When Y3Mg3Rh2Au (P-62m, no. 189) is calculated with r2SCAN meta-GGA, the elastic stiffness C11 is 115 GPa, the elastic stiffness C12 is 62.6 GPa, the elastic stiffness C13 is 69.0 GPa, the elastic stiffness C33 is 114 GPa and the elastic stiffness C44 is 37.0 GPa.

When SrPdAuGe2 (I-4m2) is calculated with r2SCAN meta-GGA, the elastic stiffness C11 is 142 GPa, the elastic stiffness C12 is 39.9 GPa, the elastic stiffness C13 is 65.9 GPa, the elastic stiffness C33 is 126 GPa, the elastic stiffness C44 is 33.6 GPa and the elastic stiffness C66 is 18.7 GPa.

We ran r2SCAN meta-GGA on ordered ScSb0.5P0.5 (P63/mmc, no. 194) and found that its elastic stiffness C11 is 134 GPa, its elastic stiffness C12 is 48.5 GPa, its elastic stiffness C13 is 64.2 GPa, its elastic stiffness C33 is 148 GPa and its elastic stiffness C44 is 73.3 GPa.

When Hf5TiC5 (C2/m, no. 12) is calculated with r2SCAN meta-GGA, the elastic stiffness C46 is 1.1 GPa.

We ran r2SCAN meta-GGA on Ta5Sb (Cmmm, no. 65) (remark: elastically unstable) and found that its elastic stiffness C44 is 121 GPa, its elastic stiffness C55 is 107 GPa and its elastic stiffness C66 is -8.0 GPa.

We ran r2SCAN meta-GGA on NbCr2Si6 (C222) and found that its elastic stiffness C11 is 369 GPa, its elastic stiffness C12 is 63.4 GPa, its elastic stiffness C13 is 83.7 GPa, its elastic stiffness C22 is 399 GPa, its elastic stiffness C23 is 91.1 GPa and its elastic stiffness C33 is 427 GPa.

When SrCaZn (P4/nmm, no. 129) is calculated with r2SCAN meta-GGA, the elastic stiffness C11 is 45.5 GPa, the elastic stiffness C12 is 10.5 GPa, the elastic stiffness C13 is 12.9 GPa, the elastic stiffness C33 is 37.0 GPa, the elastic stiffness C44 is 11.9 GPa and the elastic stiffness C66 is 17.6 GPa.

We ran r2SCAN meta-GGA on Y2Rh3Al (R-3m, no. 166) and found that its elastic stiffness C11 is 233 GPa, its elastic stiffness C12 is 70.4 GPa, its elastic stiffness C13 is 98.1 GPa, its elastic stiffness C33 is 244 GPa, its elastic stiffness C44 is 28.9 GPa and its elastic stiffness C14 is 12.5 GPa.